At the AM05 level, CsLuTi2O6 [Amm2] (at 4.5 GPa) shows a harmonic mean of the directional hole effective masses of 1.415 m_e.
According to GGA-PBE, InGaAl2N4 [P3m1] (+2% biaxial strain in the (0001) plane, other dimensions held) has a harmonic mean of the directional hole effective masses of 0.630 m_e, a strain energy per atom of 11.44 meV per atom and an average of the two in-plane principal stresses (tension taken as positive) of 7.284 GPa.
According to r2SCAN+D3(BJ), GeSn2N4 [P21/m] (remark: doubtful) has a harmonic mean of the directional hole effective masses of 4.875 m_e.
At the GGA-PBE level, Pb2SnHf3O9 [P-3m1] shows a harmonic mean of the directional hole effective masses of 0.485 m_e.
According to GGA-PBE, LaYAl2O6 [P4/mmm] (remark: doubtful) has a harmonic mean of the directional hole effective masses of 0.832 m_e.
According to LDA, Rb6InAlO6 [Cm] (remark: doubtful) has a harmonic mean of the directional hole effective masses of 6.364 m_e.
According to PBE+D3(BJ), Al4Se3S [P3m1] has a harmonic mean of the directional hole effective masses of 0.460 m_e, a Hill shear modulus of 19.06 GPa, an isotropic Young's modulus in the Voigt–Reuss–Hill (VRH) scheme of 47.59 GPa, a C11 of 97.40 GPa and a C12 of 26.32 GPa.
At the GGA-PBEsol level, Be4SeS3 [P-43m] shows a harmonic mean of the directional hole effective masses of 0.420 m_e.
According to SCAN, zinc-blende SnC [F-43m] has a harmonic mean of the directional hole effective masses of 0.177 m_e.
At the r²SCAN level, ZrSiO4 [F-43m] (remark: doubtful) shows a harmonic mean of the directional hole effective masses of 2.111 m_e.
According to GGA-PBEsol, Zn3InGaO6 [R3m] has a harmonic mean of the directional hole effective masses of 0.459 m_e.
According to r2SCAN+D3(BJ), H2Se [P42nm] (remark: doubtful) has a harmonic mean of the directional hole effective masses of 0.997 m_e.
At the LDA level, YSi2TaO8 [I-4m2] shows a harmonic mean of the directional hole effective masses of 2.378 m_e, a Hill shear modulus of 103.1 GPa, an isotropic Young's modulus in the Voigt–Reuss–Hill (VRH) scheme of 269.4 GPa, a C11 of 440.1 GPa and a C12 of 67.69 GPa.
At the GGA-PBE level, an ultrathin sheet of Bi2ScSbTe6 shows a harmonic mean of the directional hole effective masses of 1.011 m_e.
According to GGA-PBE, MgZnO2 [P3m1] (+3% equibiaxial strain in (0001)) has a harmonic mean of the directional hole effective masses of 1.047 m_e, a strain energy per atom of 15.68 meV per atom and an average of the two in-plane principal stresses (tension taken as positive) of 6.629 GPa.
At the GGA-PBE level, LiCuS [P63/mmc] (+1% biaxial strain in the (0001) plane) shows a harmonic mean of the directional hole effective masses of 0.280 m_e, a strain energy per atom of 2.074 meV per atom and an average of the two in-plane principal stresses (tension taken as positive) of 2.147 GPa.
According to LDA, MgPb4Se3Te2 [Cm] has a harmonic mean of the directional hole effective masses of 0.197 m_e.
According to LDA, NiPS3 [C2/m] (-0.5% equibiaxial strain in (001)) (remark: doubtful: the gap is so narrow that the bands may be inverted) has a harmonic mean of the directional hole effective masses of 0.674 m_e.
According to GGA-PBE, wurtzite GaP [P63mc] (+1.6% uniaxial strain along [11-20]) has a harmonic mean of the directional hole effective masses of 0.226 m_e, a strain energy per atom of 2.083 meV per atom and a uniaxial normal stress (compression negative) of 1.989 GPa. When unstrained GaP (F-43m) is measured, the hole mass is 0.5 m_e (298 K).
At the SCAN level, Hf3SSe5 [R3] shows a harmonic mean of the directional hole effective masses of 0.341 m_e.
According to LDA, WMo3O12 [Pm] (+1.5% biaxial strain parallel to (001), zero out-of-plane strain) has a harmonic mean of the directional hole effective masses of 1.792 m_e.
At the TASK level, GaAl3N4 [Pm] shows a harmonic mean of the directional hole effective masses of 0.701 m_e.
At the GGA-PBE level, YScInN3 [P-3m1] shows a harmonic mean of the directional hole effective masses of 0.439 m_e.
At the WC level, Sr3ZrTi2O9 [P-3m1] (+0.75% shear, axes [11-20] and [0001]) shows a harmonic mean of the directional hole effective masses of 1.159 m_e, a strain energy per atom of 0.264 meV per atom and a τ of 0.895 GPa.
At the GGA-PBEsol level, rocksalt AlN (at 1.5 gigapascals) shows a harmonic mean of the directional hole effective masses of 0.580 m_e.
According to GGA-PBE, HfTi3O8 [C222] (+1.2% [010] uniaxial strain) (remark: doubtful) has a harmonic mean of the directional hole effective masses of 2.641 m_e.
At the SCAN level, SnGeSTe [R3m] (+1.12% shear, axes [1-100] and [0001]) (remark: doubtful) shows a harmonic mean of the directional hole effective masses of 0.123 m_e.
At the GGA-PBEsol level, YGaN2 [Pmc21] shows a harmonic mean of the directional hole effective masses of 1.027 m_e.
According to vdW-DF-cx, InGa3S4 [P3m1] (+2% equibiaxial strain in (0001)) has a harmonic mean of the directional hole effective masses of 0.361 m_e.
At the GGA-PBE level, stannite-type CuZn2InSe4 (at 0.5 gigapascals) (remark: doubtful: the gap is so narrow that the bands may be inverted) shows a harmonic mean of the directional hole effective masses of 0.087 m_e.
According to WC, an ultrathin sheet of WMo3SSe7 (+2% in-plane biaxial strain) has a harmonic mean of the directional hole effective masses of 2.311 m_e.
At the LAK level, Ca2PbCl6 [P-3m1] shows a harmonic mean of the directional hole effective masses of 1.361 m_e.